Computed values

At the PBE0-D3(BJ)/SMD//B3LYP-D4 with no outer waters level, the formation of [Ir(C$_3$H$_2$O$_4$)(H$_2$O)$_4$]⁺ from [Ir(H$_2$O)$_6$]³⁺ and C$_3$H$_2$O$_4$²⁻ in aqueous solution with release of 2 H$_2$O (ligand, in any protonation state: malonate) (remark: the same calculation in ωB97M-V/SMD missed its lab check; the method's mean absolute error on like measurements is 10.0 log units) shows a log10 K$_{assoc}$ at T = 25 °C of 28.0. At the DLPNO-CCSD(T)/CBS//B3LYP-D4 plus ωB97M-V/SMD solvation with no outer waters level, Pt(NO$_3$)(H$_2$O)$_3$+ + NO$_3$- = Pt(NO$_3$)$_2$(H$_2$O)$_2$ + H$_2$O (aqueous) (ligand, in any protonation state: nitrate) (remark: the same calculation in ωB97M-V/SMD missed its lab check; the method's mean absolute error on like measurements is 9.5 log units) shows a log10 K$_{assoc}$ at T = 25 °C of 3.8.